Computed values

Within MACE-MPA-0 (machine-learned potential), MnSnF6 (P-1) (same cell size and shape as CuSnF6) (remark: doubtful; without LO-TO splitting) is found to have a highest phonon wavenumber at q = 0 (without LO–TO splitting) of 591 cm-1.